PBEsol gives Cu4Na3KS4 in C2/m a mixing energy relative to KCuS and NaCuS in the P63/mmc structure of 9.269 meV per atom.